Q: What does r2SCAN give for ordered Ba1.5Sr0.5TiReO6 in Pn-3m?
A: The net magnetization is 0.0 μ_B/atom.